Computed values

Compound	System	Functional	Remark	Result
near-interface Ge vacancy in HfO2/Ge(001)	4.7 Å into the Ge from interface 1, the upper (001) face of Ge against HfO2, at a site bonded to 4 Ge	HISS	one site in one model; one charge is only metastable; not converged with the cell's size; the same calculation in HSE06 missed its lab check	-3/-4 CTL with respect to the VBM of Ge 1.30 eV
Ge dangling bond (backed by three O) with added O near the interface of GeO2 on Ge(001)	3.6 Å into the amorphous GeO2 from interface 2	HISS	one site in one model; a lower structure may be missing; the passivant also bonds to other atoms; its rebonding leaves an atom further out short of a bond; the same calculation in HSE06 missed its lab check	+1/0 CTL with respect to the VBM of Ge 0.39 eV; 0/-1 CTL with respect to the VBM of Ge 0.68 eV